Computed values

compound	symmetry	case	theory	ΔV_rel(H_i) [Å^3]	M_tot(host cell + one H atom) − M_tot(host cell) [μ_B]
monoclinic AlLuB2O6	C2/c	interstitial hydrogen atom	r2SCAN meta-GGA	8.9	1